At the DFT-PBEsol level, orthorhombic ordered CsI0.5Br0.5 (space group No. 51) (2 + 2 superlattice) shows an average volume per atom of 42 A^3/atom. According to GW (G0W0@PBE), cubic perovskite barium titanate has a theoretical electronic band gap of 3.1 eV. Measurements on it find a band gap of 3.41 eV (thermal gap from high-temperature equilibrium conductivity (above 600 C), conductivity minimum vs PO2). According to DFT-PBE, orthorhombic PdPtCd4Zn2 (space group No. 25) (1 + 1 superlattice) has an average volume per atom of 18 A^3/atom. According to PBE+D3(BJ), a nanosheet of CaCl2 (calcium chloride) (two layers, parallel, Cl over a deeper Cl) has a unit-cell parameter a of 4.073 Å, a nearest-neighbor distance averaged over all atoms of 2.742 Å, a vertical distance between the top and bottom atoms of 8.595 Å and a distance between the centres of the two layers of 5.767 Å. According to revPBE, MoW3 (space group R-3m) has a mean density of states in a window of roughly ±0.4 eV centred on EF of 0.504 states/eV per atom. According to PET-MAD-S 1.6 (machine-learned potential), tetragonal In4Al2PNSb4 (space group No. 115) (2 + 2 superlattice) has an E_form of -0.1 eV per atom. At the DFT-PBE level, trigonal NiCu (space group No. 164) shows an average volume per atom of 11 A^3/atom. According to PET-MAD-S 1.6+D3(BJ) (machine-learned potential), orthorhombic In3Ga3P2As2Sb2 (space group No. 25) (1 + 1 superlattice) has a θD from the mean sound velocity of 266.7 K. At the LDA (VWN) level, a nanosheet of WSSe (two layers, turned 180°, S over W) shows a theoretical minimum vertical band gap of 1.209 eV. At the PBE+D3(BJ) level, a sheet of NiClBr (two layers, turned 180°, Cl over Cl) shows a largest local spin magnetic moment μ_spin of 1.442 μ_B and an adhesion energy between the two layers of 0.231 J/m2. According to DFT-r2SCAN, TaWMo2As2P2 (space group Pmm2) (2 + 2 superlattice) has an average nearest-neighbor distance around As (CN = 6) of 2.567 Å. At the DFT-PBE level, rhombohedral ordered Ta1.5Nb1.5Sb (space group No. 148) (2 + 2 superlattice) shows a theoretical electronic band gap of 0.0 eV. At the PBEsol+D3(BJ) level, tetragonal Al2LaSbO6 (space group No. 123) (1 + 1 superlattice) shows a me* of 0.40 m₀. At the vdW-DF2 level, a nanosheet of InGaSSe (two layers, parallel, S over a hollow) shows a theoretical minimum vertical band gap of 1.256 eV. According to DFT-PBE, a nanosheet of VTeSe (remark: doubtful: it includes the strain energy of another functional's geometry) has an E_form of -0.5 eV per atom. At the DFT-PBE level, Sr2SeS (space group P4/mmm) (1 + 1 superlattice) (remark: doubtful) shows a me* of 0.40 m₀.